DFT results

tetragonal FeCo2PdN in P4/mmm by PBEsol → calculated Eg 0.0 eV
hexagonal TaMoN2 in P-6m2 by PBEsol → calculated Eg 0.0 eV
orthorhombic ordered Cs0.5Rb0.5AgS0.5Se0.5 in Amm2 by HSEsol → calculated Eg 2.5 eV
tetragonal bismuth orthoniobate in I4_1/amd by HSE06 → calculated Eg 3.9 eV [observed: BiNbO4 (phase not stated): band gap 2.6 eV]